Calculated properties

DFT-r2SCAN gives Cs2CdS2 (Ibam) (+0.8% biaxial strain in the (010) plane) a calculated direct band gap of 2.795 eV.

DFT-r2SCAN gives RhCdTlI6 (P312, no. 149) a formation energy from the elements of -0.68 eV atom⁻¹.

DFT-HSE06 gives CuO (P42/mmc, no. 131) (+3% biaxial strain in the (100) plane) a calculated VBM–CBM gap of 0.00 eV.

DFT (LDA) gives Tl2Al2SSe3 (P3m1, no. 156) a formation energy from the elements of -0.73 eV atom⁻¹.

DFT-PBEsol gives SnAlAgS4 (I-4, no. 82) (-0.8% biaxial strain in the (001) plane) a calculated direct band gap of 1.578 eV.

DFT-r2SCAN gives HfMgN2 (R-3m, no. 166) (on the lattice of MgTiN2) a calculated VBM–CBM gap of 1.13 eV.

SCAN predicts that ZnB2O4 (C2/c, no. 15) has a hole effective mass (harmonic mean over directions) of 1.804 m0.

DFT-HSE06 gives Ba2ZrHfO6 (P4/mmm) a mass per unit volume of 7.306 g/cm3, a mean NN distance of 2.255 Å, a unit cell dimension a of 4.175 Å, a lattice constant c of 8.352 Å and a mean Hf-site bond distance (CN = 6) of 2.083 Å.

DFT-PBEsol gives Ga3NAs2 (Imm2, no. 44) a unit cell dimension a of 3.727 Å, a length of lattice vector b of 11.25 Å, a lattice constant c of 5.214 Å, a mass per unit volume of 5.667 g/cm3, a mean NN distance of 2.130 Å and a mean nearest-neighbour (NN) distance of arsenic for a coordination number of 4 of 2.425 Å.

HISS predicts that WTi3CN (Imm2, no. 44) has a calculated VBM–CBM gap of 0.00 eV.

TPSS gives HgMg5O6 (Amm2, no. 38) a calculated VBM–CBM gap of 0.26 eV.

MACE-MPA-0 (machine-learned potential) predicts that Al2Ca6O (C2/m, no. 12) has a K0 of 33 GPa.